Relaxed structures from a DFT study of Be on Ga's site at the Ga core of the Frank partial of vacancy type in GaAs (F-43m)

They can include metastable forms and reference structures, such as a clean host or a free molecule. Learned potentials proposed many of the starting structures, and made any amorphous part.

The defect in the dipole's cell (As308BeGa307, net moment 1 μB), relaxed in r2SCAN:
616
Lattice="21.3215 -21.2769 -1.8854 20.0624 21.2769 1.9412 0 0 16.0337" pbc="T T T"
As 23.965 -11.873 0.05
Ga 26.283 -11.036 0.027
As 26.284 -8.58 0.031
Ga 28.525 -7.6 0.005
As 33.062 -7.441 0.032
Ga 7.865 -6.639 0.044
As 28.494 -5.193 0.019
Ga 24.027 -4.466 0.04
As 7.916 -4.169 0.032
Ga 30.525 -3.844 0.033
As 35.274 -3.73 0.049
Ga 10.28 -3.615 -0.031
Ga 3.352 -2.956 0.03
As 24.309 -2.052 0.037
Ga 29.439 -1.674 0.04
Be 26.409 -1.21 0.017
As 3.496 -0.47 0.042
As 37.707 -0.354 0.049
As 19.103 -18.343 0.091
Ga 21.489 -17.579 0.094
As 21.58 -15.116 0.072
Ga 23.936 -14.336 0.06
Ga 16.943 -14.099 0.077
As 17.002 -11.633 0.071
Ga 19.348 -10.941 0.065
Ga 12.429 -10.402 0.078
As 19.386 -8.489 0.063
As 12.446 -7.946 0.09
Ga 21.71 -7.735 0.052
Ga 14.816 -7.387 0.06
Ga 35.27 -6.254 0.051
As 21.734 -5.288 0.053
As 14.851 -4.955 0.062
Ga 17.198 -4.324 0.068
Ga 37.635 -2.85 0.055
As 17.26 -1.906 0.09
Ga 19.58 -1.175 0.069
Ga 12.709 -0.593 0.096
Ga 14.959 2.121 0.218
As 12.603 1.739 0.872
Ga 9.469 7.572 1.786
As 7.357 6.186 1.938
As 14.091 7.663 1.924
As 9.528 10.032 1.875
As 16.306 11.029 1.949
Ga 11.678 11.341 1.912
Ga 27.456 -14.287 2.034
As 27.47 -11.785 2.039
Ga 29.681 -10.616 2.013
As 29.75 -8.152 2.027
Ga 25.144 -7.759 2.037
Ga 31.876 -6.771 2.036
As 25.145 -5.312 2.034
Ga 27.393 -4.358 2.022
As 31.867 -4.249 2.034
As 4.505 -3.834 2.033
Ga 6.894 -3.165 2.034
Ga 34.047 -2.926 2.045
As 27.651 -1.917 1.979
Ga 23.059 -1.261 1.986
As 7.173 -0.651 2.023
As 34.058 -0.302 2.039
Ga 4.812 0.319 2.021
Ga 31.856 0.99 2.023
As 23.011 1.172 2.038
Ga 25.334 1.919 1.965
As 4.967 2.82 2.01
As 32.152 3.473 2.02
Ga 7.374 3.608 2.017
Ga 34.536 4.03 2.023
As 25.309 4.335 2.011
As 18.541 4.524 2.043
Ga 27.646 4.925 2.018
Ga 20.831 5.301 2.022
As 34.649 6.518 2.013
As 27.724 7.36 2.006
As 20.847 7.741 1.992
Ga 30.102 7.862 2.007
Ga 23.162 8.477 1.995
Ga 16.338 8.587 1.962
As 30.123 10.321 1.999
As 23.188 10.922 1.982
Ga 25.527 11.604 1.988
Ga 18.613 11.867 1.964
As 25.562 14.052 1.978
As 18.635 14.323 1.955
Ga 20.976 15.104 1.966
As 21.043 17.565 1.959
As 22.677 -18.406 2.102
Ga 17.933 -17.491 2.094
As 25.115 -15.146 2.067
As 18.059 -15.012 2.081
Ga 20.419 -14.276 2.077
As 20.476 -11.813 2.068
As 13.546 -11.335 2.071
Ga 22.811 -11.042 2.055
Ga 15.899 -10.714 2.074
As 22.838 -8.585 2.053
As 15.924 -8.263 2.074
As 8.959 -7.566 2.055
Ga 18.272 -7.617 2.067
Ga 11.309 -6.961 2.064
As 18.302 -5.181 2.071
As 11.327 -4.477 2.07
Ga 20.618 -4.445 2.053
Ga 13.737 -4.112 2.067
As 20.732 -2.012 2.052
As 13.715 -1.717 2.076
Ga 16.095 -1.072 2.08
Ga 38.948 0.455 2.051
As 16.262 1.32 2.093
Ga 18.531 2.094 2.059
Ga 13.994 5.268 2.126
As 11.569 4.749 2.536
As 12.748 1.502 3.387
As 10.847 6.887 3.662
Ga 29.463 -1.701 3.885
Ga 12.893 8.286 3.906
As 12.887 10.722 3.923
As 15.145 14.254 3.943
As 17.5 17.6 3.948
As 19.967 20.877 3.949
Ga 26.271 -11.037 4.043
As 26.275 -8.578 4.044
As 12.449 -7.935 4.045
Ga 28.502 -7.571 4.023
As 33.066 -7.452 4.038
As 28.486 -5.174 4.03
Ga 24.016 -4.543 4.044
Ga 30.538 -3.857 4.044
As 35.274 -3.731 4.046
Ga 3.353 -2.959 4.029
As 24.104 -2.11 4.044
Ga 19.585 -1.166 4.042
Ga 26.359 -1.209 4.047
As 3.501 -0.475 4.001
Ga 1.161 0.397 3.996
As 30.523 0.473 4.027
Ga 35.354 0.515 4.033
As 26.397 1.168 4.033
Ga 21.876 2.011 4.035
Ga 15.045 2.116 4.028
As 8.554 2.615 4.045
As 35.613 3.046 4.031
Ga 3.747 3.653 3.996
As 28.737 4.114 4.041
As 21.92 4.447 4.033
Ga 31.122 4.476 4.036
Ga 24.23 5.176 4.029
Ga 17.435 5.348 4.045
As 31.209 6.936 4.017
Ga 33.573 7.48 4.02
As 24.275 7.611 3.996
As 17.439 7.782 3.986
Ga 26.612 8.273 3.988
Ga 19.737 8.586 3.997
As 26.642 10.709 3.987
As 19.748 11.035 3.975
Ga 29.016 11.25 4.001
Ga 15.13 11.777 3.952
Ga 22.076 11.796 3.983
As 22.119 14.253 3.973
Ga 24.473 14.969 3.983
Ga 17.465 15.131 3.956
Ga 19.87 18.4 3.958
As 19.103 -18.344 4.102
Ga 21.49 -17.583 4.107
As 21.577 -15.119 4.085
Ga 23.933 -14.34 4.074
Ga 16.939 -14.109 4.083
As 23.957 -11.876 4.062
As 16.998 -11.642 4.075
Ga 19.344 -10.949 4.072
Ga 12.436 -10.391 4.06
As 19.378 -8.499 4.07
Ga 21.701 -7.752 4.059
Ga 14.815 -7.368 4.084
Ga 7.858 -6.636 4.059
Ga 35.272 -6.256 4.056
As 21.713 -5.308 4.059
As 14.842 -4.931 4.094
Ga 17.195 -4.32 4.075
As 7.901 -4.162 4.064
Ga 37.634 -2.849 4.062
As 17.264 -1.902 4.063
Ga 12.713 -0.784 4.135
As 37.706 -0.353 4.053
Ga 8.249 0.112 4.148
As 19.572 1.264 4.088
As 15.171 4.511 4.087
Ga 10.27 -3.64 4.177
Ga 11.028 3.095 4.251
As 10.356 -1.221 4.816
Ga 28.614 1.819 4.793
Ga 9.555 7.332 5.785
As 9.593 9.882 5.83
As 7.345 6.149 5.9
As 13.993 7.532 5.94
Ga 11.677 11.321 5.923
Ga 27.491 -14.309 6.047
As 27.485 -11.802 6.035
Ga 29.711 -10.661 5.955
As 29.765 -8.182 5.999
Ga 31.878 -6.772 6.035
Ga 27.398 -4.376 6.043
As 31.875 -4.249 6.041
As 4.469 -3.85 6.042
As 27.744 -1.951 6.045
Ga 22.978 -1.26 6.048
As 34.124 -0.337 6.047
Ga 4.666 0.339 6.031
Ga 31.92 0.853 6.031
As 22.947 1.167 6.047
Ga 25.226 1.913 6.033
As 4.95 2.822 5.999
As 32.146 3.399 6.027
Ga 7.374 3.601 6.017
Ga 34.518 4.015 6.034
As 25.343 4.342 6.027
Ga 27.674 5.055 6.025
Ga 20.814 5.289 6.038
As 34.644 6.506 6.026
As 27.711 7.455 6.012
As 20.859 7.732 5.997
Ga 30.107 7.88 6.016
Ga 16.251 8.519 5.981
Ga 23.172 8.475 5.998
As 30.132 10.335 6.008
As 23.189 10.919 5.988
As 16.281 10.983 5.962
Ga 25.533 11.584 5.997
Ga 18.592 11.844 5.975
As 25.562 14.038 5.99
As 18.625 14.307 5.964
Ga 20.969 15.095 5.973
As 21.041 17.559 5.963
As 22.689 -18.405 6.114
Ga 17.93 -17.491 6.102
As 25.133 -15.147 6.075
As 18.055 -15.011 6.09
Ga 20.415 -14.277 6.086
As 20.473 -11.814 6.078
As 13.534 -11.317 6.078
Ga 22.807 -11.043 6.067
Ga 15.895 -10.73 6.079
As 22.835 -8.585 6.064
As 15.922 -8.285 6.077
Ga 25.143 -7.763 6.05
As 8.973 -7.572 6.061
Ga 18.267 -7.627 6.075
Ga 11.359 -7.09 6.077
As 25.144 -5.314 6.054
As 18.291 -5.192 6.077
As 11.413 -4.662 6.084
Ga 20.606 -4.459 6.063
Ga 13.749 -4.008 6.101
Ga 6.836 -3.167 6.065
Ga 34.068 -2.944 6.053
As 20.665 -2.026 6.066
As 13.865 -1.565 6.141
Ga 16.217 -1.03 6.084
As 6.925 -0.636 6.085
Ga 38.956 0.453 6.059
As 16.063 1.373 6.134
Ga 18.397 2.108 6.076
As 18.512 4.535 6.069
Ga 13.898 5.081 6.074
As 12.109 3.437 6.385
As 10.388 -1.185 7.343
Ga 28.613 1.821 7.267
As 10.702 6.868 7.842
Ga 12.826 8.209 7.936
As 12.869 10.675 7.934
Ga 26.284 -11.04 8.044
As 26.286 -8.583 8.048
Ga 28.531 -7.612 8.022
As 33.06 -7.44 8.048
As 28.503 -5.205 8.036
As 7.917 -4.169 8.049
Ga 30.546 -3.875 8.049
Ga 10.281 -3.615 7.986
Ga 3.352 -2.956 8.047
Ga 26.357 -1.232 8.038
Ga 8.336 0.208 7.964
Ga 1.158 0.399 8.035
As 30.531 0.489 8.039
As 26.399 1.15 8.029
As 8.585 2.824 8.045
As 35.611 3.043 8.04
Ga 3.767 3.653 8.005
As 28.733 4.116 8.014
As 21.925 4.449 8.04
Ga 31.122 4.468 8.019
Ga 24.228 5.191 8.014
As 31.208 6.931 8.018
Ga 33.567 7.492 8.025
As 24.27 7.622 8.012
As 17.448 7.78 7.982
Ga 26.611 8.27 8.033
Ga 19.744 8.582 7.992
As 26.639 10.705 8.012
As 19.749 11.03 7.981
Ga 29.011 11.248 8.01
Ga 15.109 11.763 7.956
Ga 22.075 11.788 7.99
As 15.137 14.248 7.951
As 22.11 14.244 7.98
Ga 24.459 14.958 7.988
Ga 17.46 15.129 7.963
As 17.501 17.6 7.955
Ga 19.875 18.402 7.965
As 19.991 20.88 7.956
As 19.102 -18.343 8.108
Ga 21.489 -17.58 8.11
As 21.579 -15.117 8.089
Ga 23.936 -14.337 8.076
Ga 16.94 -14.104 8.094
As 23.965 -11.875 8.066
As 16.997 -11.638 8.088
Ga 19.342 -10.95 8.082
Ga 12.429 -10.403 8.095
As 19.375 -8.5 8.08
As 12.445 -7.947 8.107
Ga 21.697 -7.755 8.069
Ga 14.814 -7.389 8.077
Ga 7.865 -6.64 8.061
Ga 35.27 -6.256 8.068
As 21.704 -5.311 8.07
As 14.849 -4.957 8.079
Ga 24.004 -4.545 8.057
Ga 17.196 -4.326 8.084
As 35.275 -3.732 8.066
Ga 37.635 -2.85 8.072
As 24.095 -2.112 8.055
As 17.252 -1.907 8.107
Ga 29.512 -1.695 8.058
Ga 19.567 -1.171 8.085
Ga 12.713 -0.593 8.113
As 3.496 -0.47 8.059
As 37.706 -0.355 8.066
Ga 35.354 0.513 8.062
As 19.572 1.259 8.053
Ga 21.871 2.014 8.054
As 15.114 4.525 8.117
Ga 17.392 5.349 8.079
Ga 14.961 2.12 8.235
Ga 10.728 4.359 8.159
As 12.605 1.738 8.888
Ga 9.469 7.574 9.802
As 14.09 7.664 9.94
As 9.527 10.034 9.891
Ga 11.677 11.343 9.928
Ga 29.681 -10.617 10.032
As 29.751 -8.153 10.049
Ga 27.4 -4.385 10.04
As 4.505 -3.834 10.049
As 27.727 -1.957 10.044
As 7.173 -0.651 10.04
Ga 4.812 0.319 10.038
Ga 25.3 1.952 10.046
As 4.967 2.82 10.027
As 32.148 3.462 10.043
Ga 7.374 3.609 10.034
Ga 34.532 4.024 10.042
As 25.302 4.36 10.038
Ga 27.649 4.921 10.04
Ga 20.831 5.3 10.045
As 7.357 6.186 9.954
As 34.646 6.513 10.03
As 27.725 7.357 10.022
As 20.847 7.741 10.01
Ga 30.103 7.861 10.024
Ga 23.163 8.474 10.017
Ga 16.339 8.587 9.979
As 30.123 10.32 10.016
As 23.188 10.92 10
As 16.305 11.029 9.966
Ga 25.528 11.603 10.006
Ga 18.612 11.867 9.98
As 25.563 14.051 9.995
As 18.635 14.323 9.971
Ga 20.976 15.104 9.982
As 21.043 17.564 9.975
As 22.677 -18.406 10.119
Ga 17.933 -17.492 10.111
As 25.115 -15.146 10.084
As 18.058 -15.013 10.098
Ga 20.419 -14.278 10.095
Ga 27.457 -14.288 10.051
As 20.475 -11.815 10.085
As 27.47 -11.785 10.057
As 13.545 -11.336 10.088
Ga 22.811 -11.045 10.073
Ga 15.897 -10.716 10.091
As 22.836 -8.588 10.071
As 15.921 -8.265 10.092
Ga 25.145 -7.768 10.055
As 8.959 -7.566 10.072
Ga 18.269 -7.621 10.085
Ga 11.309 -6.961 10.082
Ga 31.88 -6.775 10.058
As 25.144 -5.319 10.057
As 18.295 -5.184 10.09
As 11.327 -4.477 10.087
Ga 20.611 -4.453 10.079
As 31.875 -4.255 10.058
Ga 13.737 -4.112 10.086
Ga 6.895 -3.165 10.051
Ga 34.053 -2.928 10.065
As 20.693 -2.017 10.081
As 13.717 -1.717 10.095
Ga 23 -1.249 10.069
Ga 16.097 -1.073 10.104
As 34.062 -0.307 10.06
Ga 38.947 0.454 10.068
Ga 31.858 0.974 10.059
As 22.993 1.178 10.061
As 16.262 1.32 10.112
Ga 18.531 2.093 10.082
As 18.541 4.524 10.062
Ga 13.994 5.268 10.143
As 11.57 4.75 10.552
As 12.748 1.502 11.403
As 10.847 6.888 11.678
Ga 12.893 8.287 11.923
As 12.886 10.723 11.94
Ga 28.502 -7.572 12.045
Ga 3.353 -2.959 12.045
As 3.501 -0.475 12.017
Ga 1.161 0.397 12.013
Ga 15.045 2.116 12.047
Ga 3.747 3.653 12.013
As 31.209 6.935 12.034
Ga 33.572 7.48 12.037
As 24.275 7.611 12.021
As 17.439 7.782 12.004
Ga 26.612 8.271 12.006
Ga 19.737 8.586 12.015
As 26.642 10.707 12.004
As 19.748 11.035 11.992
Ga 29.016 11.249 12.017
Ga 15.129 11.777 11.969
Ga 22.075 11.796 12
As 15.144 14.254 11.96
As 22.119 14.253 11.989
Ga 24.473 14.969 12
Ga 17.464 15.131 11.973
As 17.499 17.6 11.965
Ga 19.869 18.4 11.974
As 19.966 20.877 11.966
As 19.104 -18.343 12.119
Ga 21.491 -17.583 12.124
As 21.577 -15.119 12.102
Ga 23.933 -14.34 12.091
Ga 16.94 -14.107 12.1
As 23.957 -11.876 12.08
As 16.998 -11.641 12.093
Ga 26.271 -11.037 12.061
Ga 19.344 -10.949 12.09
Ga 12.436 -10.391 12.078
As 26.275 -8.578 12.064
As 19.379 -8.499 12.087
As 12.449 -7.935 12.063
Ga 21.701 -7.752 12.077
As 33.066 -7.452 12.062
Ga 14.814 -7.368 12.103
Ga 7.858 -6.636 12.076
Ga 35.272 -6.256 12.075
As 21.713 -5.308 12.08
As 28.486 -5.175 12.057
As 14.842 -4.931 12.113
Ga 24.017 -4.543 12.068
Ga 17.195 -4.321 12.097
As 7.901 -4.162 12.08
Ga 30.539 -3.861 12.053
As 35.274 -3.732 12.068
Ga 37.634 -2.849 12.08
As 24.105 -2.11 12.076
As 17.264 -1.902 12.091
Ga 19.585 -1.167 12.089
Ga 26.359 -1.209 12.06
As 37.706 -0.353 12.071
As 30.52 0.476 12.071
Ga 35.354 0.514 12.056
As 26.4 1.166 12.062
As 19.571 1.264 12.111
Ga 21.874 2.012 12.074
As 8.554 2.615 12.062
As 35.613 3.046 12.051
As 28.736 4.114 12.064
As 21.92 4.448 12.056
As 15.171 4.511 12.104
Ga 31.121 4.476 12.057
Ga 24.23 5.175 12.07
Ga 17.435 5.348 12.064
Ga 10.27 -3.639 12.194
Ga 29.467 -1.702 12.177
Ga 12.714 -0.784 12.153
Ga 8.249 0.113 12.165
Ga 11.028 3.096 12.266
As 10.356 -1.221 12.833
Ga 28.614 1.825 12.839
Ga 9.555 7.331 13.803
As 9.594 9.882 13.849
As 7.346 6.149 13.917
Ga 11.678 11.321 13.943
Ga 29.71 -10.66 13.974
As 29.763 -8.181 14.021
Ga 4.665 0.339 14.047
As 4.95 2.822 14.016
As 32.149 3.41 14.049
Ga 7.374 3.601 14.034
Ga 27.67 5.053 14.048
As 34.646 6.509 14.044
As 13.992 7.533 13.956
As 27.71 7.453 14.03
As 20.859 7.733 14.015
Ga 30.105 7.881 14.033
Ga 16.251 8.52 13.997
Ga 23.172 8.478 14.02
As 30.131 10.336 14.025
As 23.189 10.921 14.006
As 16.281 10.983 13.979
Ga 25.533 11.584 14.013
Ga 18.591 11.845 13.992
As 25.562 14.039 14.007
As 18.625 14.308 13.98
Ga 20.968 15.096 13.989
As 21.041 17.559 13.979
As 22.689 -18.405 14.132
Ga 17.931 -17.49 14.119
As 25.134 -15.147 14.092
As 18.056 -15.01 14.107
Ga 20.416 -14.275 14.103
Ga 27.491 -14.308 14.064
As 20.474 -11.812 14.095
As 27.485 -11.801 14.053
As 13.534 -11.316 14.095
Ga 22.808 -11.039 14.084
Ga 15.896 -10.728 14.097
As 22.836 -8.582 14.081
As 15.925 -8.283 14.094
Ga 25.142 -7.754 14.068
As 8.973 -7.572 14.078
Ga 18.27 -7.623 14.093
Ga 11.359 -7.09 14.094
Ga 31.875 -6.77 14.058
As 25.144 -5.307 14.077
As 18.297 -5.189 14.096
As 11.412 -4.662 14.101
Ga 20.613 -4.452 14.089
Ga 27.391 -4.351 14.061
As 31.868 -4.246 14.067
Ga 13.749 -4.008 14.119
As 4.469 -3.849 14.059
Ga 6.836 -3.166 14.081
Ga 34.062 -2.943 14.072
As 20.704 -2.022 14.096
As 27.67 -1.915 14.108
Ga 23.036 -1.273 14.131
Ga 16.214 -1.029 14.108
As 6.924 -0.636 14.101
As 34.119 -0.333 14.068
Ga 38.957 0.453 14.077
Ga 31.918 0.87 14.063
As 22.959 1.158 14.07
Ga 25.25 1.873 14.1
Ga 18.397 2.109 14.099
Ga 34.52 4.02 14.053
As 25.349 4.314 14.055
As 18.512 4.536 14.087
Ga 13.897 5.082 14.09
Ga 20.814 5.29 14.06
As 13.863 -1.564 14.16
As 16.062 1.374 14.153
As 12.109 3.437 14.4
Ga 28.564 1.808 15.317
As 10.386 -1.185 15.36
As 10.703 6.866 15.86
Ga 8.335 0.208 15.98
As 26.405 0.976 16.042
Ga 3.767 3.653 16.022
As 28.728 4.109 16.034
Ga 31.114 4.472 16.035
Ga 24.235 5.185 16.031
As 31.205 6.934 16.035
Ga 33.566 7.493 16.041
As 24.272 7.617 16.029
As 17.447 7.782 15.998
Ga 12.826 8.208 15.953
Ga 26.61 8.271 16.05
Ga 19.743 8.583 16.008
As 12.87 10.674 15.952
As 26.639 10.706 16.029
As 19.749 11.031 15.997
Ga 29.011 11.248 16.027
Ga 15.109 11.763 15.974
Ga 22.074 11.791 16.007
As 15.138 14.248 15.969
As 22.11 14.246 15.997
Ga 24.46 14.958 16.004
Ga 17.461 15.129 15.98
As 17.501 17.601 15.973
Ga 19.876 18.403 15.982
As 19.992 20.88 15.973
Ga 1.159 0.399 16.052
As 30.515 0.493 16.054
Ga 35.355 0.513 16.079
As 19.578 1.258 16.07
Ga 21.881 2.009 16.072
As 8.585 2.823 16.062
As 35.614 3.044 16.056
As 21.928 4.446 16.057
As 15.112 4.526 16.134
Ga 17.39 5.351 16.096
Ga 10.729 4.357 16.176
